Ba4S3O [No. 12]
functional: DFT (r2SCAN)
average nearest-neighbor distance at the 6-coordinate Ba site: 3.095 Å